{"compound": "MnAl2B", "space_group": "Cmcm", "system": "(010) facet, slab: large", "method": "learned potential, on a structure that it relaxed and DFT didn't", "adsorption energy of H by a learned potential, on a structure that it relaxed and DFT didn't [eV]": 0.08}
{"compound": "Sc2Hf2C3N", "space_group": "R-3m", "system": "(01-18) facet", "method": "learned potential, on a structure that it relaxed and DFT didn't", "adsorption energy of H by a learned potential, on a structure that it relaxed and DFT didn't [eV]": -1.35}
{"compound": "MnCoRuSn", "space_group": "F-43m", "system": "(110) facet", "method": "learned potential, on a structure that it relaxed and DFT didn't", "adsorption energy of H by a learned potential, on a structure that it relaxed and DFT didn't [eV]": -0.83}
{"compound": "Zr4Ge3Si4P", "space_group": "Amm2", "system": "(001) facet, slab: large", "method": "learned potential, on a structure that it relaxed and DFT didn't", "adsorption energy of H by a learned potential, on a structure that it relaxed and DFT didn't [eV]": -0.47, "adsorption energy of S by a learned potential, on a structure that it relaxed and DFT didn't [eV]": -1.38, "adsorption energy of H less that of S by a learned potential, on a structure that it relaxed and DFT didn't [eV]": 0.91}